Computed values

formula; symmetry; functional; remark; onset of direct absorption at 1 per μm [eV]; calculated onset above band gap [eV]; onset of direct absorption at 10 per μm [eV]; direct absorption at 589 nm [per μm]; efficiency of an ideal solar cell 0.5 μm thick by direct absorption [%]
KLi2LaBr6; R3, no. 146; r2SCAN+rVV10 shifted to the HSE06 gap; -; 5.59; 0.06; 5.66; 0.00; 0.0
Cs3Ca2HgF9; P-3m1, no. 164; r2SCAN shifted to the HSE06 gap; -; 6.77; 0.99; 6.93; 0.00; 0.0
Rb4ThMo4O16; C2/c, no. 15; r2SCAN shifted to the HSE06 gap; -; 5.27; 0.12; 5.66; 0.00; 0.0
potassium hexafluoroplatinate (K2PtF6); P-3m1, no. 164; r2SCAN shifted to the HSE06 gap; -; 5.11; 0.26; 7.27; 0.00; 0.0
KAgPuCl5; C2/c, no. 15; r2SCAN+rVV10 shifted to the HSE06 gap; -; 3.52; 0.03; 5.98; 0.00; 0.9
Ba2SrUO6; R-3, no. 148; r2SCAN shifted to the HSE06 gap; -; 4.81; 0.59; 5.18; 0.00; 0.0
C19H16N2O; P-1, no. 2; r2SCAN+rVV10 shifted to the HSE06 gap; -; 3.63; 0.03; 3.64; 0.00; 0.8
Li2BrCl; P-4m2, no. 115; r2SCAN shifted to the HSE06 gap; -; 6.49; 0.04; 7.24; 0.00; 0.0
C16H17F3N2O2; P-1; r2SCAN+rVV10 shifted to the HSE06 gap; -; 3.38; 0.02; 3.39; 0.00; 1.3
Ba3Al2(PO4)4; P-1, no. 2; r2SCAN shifted to the HSE06 gap; -; 7.79; 0.88; 8.58; 0.00; 0.0
KCdB3O6; C2/c, no. 15; r2SCAN shifted to the HSE06 gap; -; 6.09; 0.52; 6.90; 0.00; 0.0
C9H18B10; P-1, no. 2; r2SCAN+rVV10 shifted to the HSE06 gap; -; 4.51; 0.02; 4.53; 0.00; 0.0
C12H12F5NO4Ti; P-1, no. 2; r2SCAN+rVV10 shifted to the HSE06 gap; -; 4.19; 0.07; 4.53; 0.00; 0.0
C14H26N2O12Zn; P-1; r2SCAN+rVV10 shifted to the HSE06 gap; -; 4.56; 0.34; 4.87; 0.00; 0.0
K2Sr3Br8; C2/m, no. 12; r2SCAN+rVV10 shifted to the HSE06 gap; -; 5.87; 0.14; 6.54; 0.00; 0.0
PrFe(CN)6·4H2O; Cmcm; r2SCAN+rVV10 shifted to the HSE06 gap; 4f levels left out; 3.13; 0.19; 4.65; 0.00; 1.3